{"formula": "Li2CuCoO4", "sg": "P2/m", "case": "no spin", "xc": "r²SCAN+U", "density [g/cm³]": 4.92, "states at Fermi level [per eV per atom]": 0.353}
{"formula": "CuBr-IV", "xc": "HSE06", "calculated least direct gap [eV]": 2.54, "experimental value": "CuBr (γ, cubic, F-43m): band gap = 3.08 eV (direct, at low temperature)"}